Computed values

1. reduction [GeF3(OH)2]⁻ + 2 H⁺ + 2 e⁻ → [GeF3]⁻ + 2 H2O in aqueous solution: PBE0-D3(BJ)/SMD//B3LYP-D4 with 12 explicit outer waters (remark: the method's mean absolute error on like measurements is 0.19 V) standard redox potential (vs. SHE) -0.09 V
2. quartz (silicon(IV) oxide) (P3_221), As_Si-Al_Si, net spin 1 μB at charge -1 and 0 μB at charge -2: HISS (remark: one charge is never the lowest (negative U); the pair isn't bound at some charges; such barriers missed their lab check, and real ones can be far lower) classical electron trapping barrier from configuration-coordinate potential energy curves, defect charge -1 before capture 0.07 eV, electron capture barrier from Marcus theory (initial charge state -1) 0.11 eV, hole capture barrier from Marcus theory (initial charge state -2) 2.42 eV
3. amorphous In-Ga-Zn oxide (In:Ga:Zn = 1:3:6), Zn atom (bonded to 5 O; to 4 O without the defect; 2.28 Å from the defect) at an O vacancy (charge +2; the missing O was bonded to 1 In and 3 Zn; nearest metals Zn at 2.2 Å, Zn at 2.2 Å, Zn at 2.3 Å, In at 2.4 Å and Zn at 3.0 Å): r2SCAN (remark: not checked against measurements; a learned potential made the glass; includes a lasting rearrangement of the glass; without the cell's charged background, about 0.2 eV higher per unit of positive charge; with the core hole its sign may differ) initial-state chemical shift of the Zn 1s binding energy from its mean in the defect-free film -0.20 eV, Zn 1s BE shift (initial state only, same atom, defective minus pristine) -0.02 eV
4. interstitial O in amorphous In-Ga oxide (In:Ga = 1:1), mean over 4 sites with 1 In + 2 Ga around the defect's anion, Fermi level at the conduction band minimum, against ½O2: HSE06 (remark: a learned potential made the glass; not checked against measurements, and a related check on crystals missed) formation energy at charge -2 -0.49 eV
5. amorphous InGaZnO_x (In/Ga/Zn molar ratio 3/1/2), O atom (bonded to 3 In; 3.71 Å from the defect) at an O vacancy with one H 2.0 Å away (charge -1; as H on metal; the missing O was bonded to 3 In; the metals nearest to the vacant site are In at 1.7 Å, In at 1.7 Å, In at 2.2 Å, Ga at 3.6 Å and Ga at 3.6 Å): r2SCAN (remark: such values missed their lab check; a learned potential made the glass; metals trap two of the electrons, and in HSE06 such forms are almost never as stable as charge +1) C_Q (e²qQ/h) of ¹⁷O 4.06 MHz, ηQ 0.62
6. O vacancy defect near the Si(110)–nitrided SiO2 interface, 0.6 Å into the amorphous SiO2 from interface 1, at a site bonded to 2 Si: r2SCAN (remark: one site in one model; shallow levels aren't counted) single stable charge state over the full range of EF in the Si gap 0.00 e
7. luzonite Ga3AlAs4 (P-43m), Mg on Ga's site, an ordered alloy, in the growth that favours it most, with chemical potentials relative to the elements of -1.28 eV for Mg and -0.85 eV for Ga: r²SCAN with HSE06 band edges + a hydrogenic model with r²SCAN's band mass (remark: not checked against measurements) formation energy in the 0 charge state with the Fermi level at the valence band maximum 1.13 eV
8. Au(111) (clean surface), ordered monolayer of the alcohol C18H38O (R-OH → RO* + ½ H2, R = octadecyl), 3.92 molecules per nm², 2 per cell: rev-vdW-DF2 (remark: this kind of calculation missed its lab check; such tilts were far too large; without the herringbone reconstruction) average tail tilt angle from the surface normal 48 °
9. wurtzite GaN co-doped with Mg (8.33% of cation sites) and Si (8.33% of cation sites), (0001) film at 0% biaxial strain, one quasi-random Ga40Mg4Si4N48 cell, lowest unconstrained path found for polarization reversal in 48 formula units: r²SCAN+rVV10 (remark: not checked against measurements) activation barrier for ferroelectric switching 107.5 meV per formula unit
10. hafnium zirconate (P-1), Br_O center, an ordered alloy, on the 2i site with 1 Hf + 2 Zr + 1 O neighbours at a mean 2.20 Å, in the growth that favours it most, with chemical potentials relative to the elements of -1.94 eV for Br and -5.3 eV for O: r²SCAN with HSE06 band edges (remark: not checked against measurements) formation energy in the +3 charge state with the Fermi level at the valence band maximum -2.40 eV, formation energy in the +2 charge state with the Fermi level at the valence band maximum -1.26 eV
11. orthorhombic antipolar ZrO2 (space group No. 61, Pbca) containing germanium on 3.12% and cerium on 3.12% of its cation sites, stress-free, one quasi-random Zr30GeCeO64 cell: LDA (remark: not checked against measurements) smallest of the three pseudocubic lattice parameters 4.996 Å, intermediate pseudocubic lattice parameter 5.036 Å, maximum pseudocubic lattice parameter 5.206 Å
12. NiSi (Pnma), free-standing 1.11 nm thick (001) film, 16 atomic layers, both faces Si-terminated and cut 0.59 Å above the next Ni layer, with 5.9 O atoms/nm² adsorbed in an ordered layer on the top face: PBEsol on rescaled r²SCAN geometries (remark: this method missed its lab check on elements' work functions) average work function of the top and bottom surfaces 4.96 eV
13. gas-phase ligand exchange between GeH4 and BCl3 to form GeH3Cl and BHCl2: transition-state theory with Eckart tunneling on CCSD(T)//ωB97X-D3(BJ) (remark: not checked against measurements; its basis overbinds saddles with such heavy atoms, so the barrier is probably too low) log10 of the bimolecular rate constant in cm³/(molecule·s) at 100 °C (high-pressure limit) -28.9, log10 of the bimolecular rate constant in cm³/(molecule·s) at 200 °C (high-pressure limit) -25.5, log10 of the bimolecular rate constant in cm³/(molecule·s) at 300 °C (high-pressure limit) -23.2, log10 of the bimolecular rate constant in cm³/(molecule·s) at 400 °C (high-pressure limit) -21.6
14. SiF3-CF3 cluster (modelling a low-k film, as deposited or after a plasma) undergoing Si-C bond cleavage by HF in water, 3 further explicit waters, etchant at 1 mol/L, associative path: ωB97M-V/SMD//B3LYP-D4 (remark: this method missed its lab check) activation free energy at 25 °C (largest rise from the reactants or any earlier minimum) 113.9 kJ mol⁻¹, lg(k/s⁻¹) per bond from Eyring theory at 25 °C and c(etchant) = 1 mol/L -7.2, log10 of the bimolecular Eyring rate constant per bond (L mol⁻¹ s⁻¹, 25 °C, dilute limit) 1.9
15. GaN(0001), with NH2 on three in four of the top Ga atoms and NH3 on the rest, after adsorbing 1.9 HF per nm², reaction HF(g) → HF(surface, split or whole), 1.05 nm² cell: (RPA+rSE)@PBEsol//r²SCAN+rVV10 (remark: not checked against measurements; the polar slab has an unscreened field) mean ΔE_rxn from zero up to this coverage -1.54 eV
16. β-Ga2O3, clean (010) surface, ordered monolayer of the thiol C8H18S (R-SH → RS* + H*, R = octyl, H* on a surface anion), 1.46 molecules per nm², 1 per cell: optB88-vdW on rev-vdW-DF2 geometries (remark: this kind of calculation missed its lab check; such changes were mostly too negative) coating-induced work function change Δφ from the vacuum level shift under flat-band conditions -1.32 eV